Simulation summary

orthorhombic Pd5Te3 in C2221 | r²SCAN+rVV10 | energy of formation: -0.28 eV per atom